Q: What does MACE-MPA-0 (machine-learned potential) give for Bi₂LaO₄Br in #123?
A: The energy of formation is -2.13 eV per atom.

Task: estimate the DFT-PBEsol result for ordered Sn₀.₂₅Ge₀.₇₅S₂ in #81 (same cell size and shape as SnGe₃Se₈).
Answer: mean distance to the nearest neighbour 2.263 Å and mean distance from the S site to its 2 nearest neighbours 2.298 Å

Task: estimate the DFT-PBEsol result for the Ti-Ni-Cd compound TiNi₆Cd in #123.
Answer: density of states within about 0.2 eV of the Fermi level 1.012 states/eV per atom, spin polarisation near the Fermi level -42.74 %, shear modulus (Hill average) 83.30 GPa, Young's modulus (Hill average) 218.4 GPa, elastic constant C11 260.2 GPa and elastic constant C12 162.9 GPa

Q: What does RPA@r²SCAN give for the sodium magnesium arsenide NaMgAs in #216?
A: The energy of formation is -0.72 eV per atom.